Simulation summary

* Ag₂ZnSiO₄ (I-42m): GGA-PBEsol (remark: without LO-TO splitting) highest zone-center phonon 855 cm⁻¹
* RbKPtC2 (P3m1): LDA (remark: without LO-TO splitting) highest zone-center phonon 1828 cm⁻¹
* molybdenum diphosphide (Cmc2₁), (100)-plane biaxial strain: +1%: r²SCAN longest distance from Mo to its first shell of neighbours 2.537 Å, strain normal to the (100) plane -0.584 %
* CuInGeO₄ (I-4): GGA-PBEsol lowest optical phonon at the zone centre (negative if imaginary) -39.57 cm⁻¹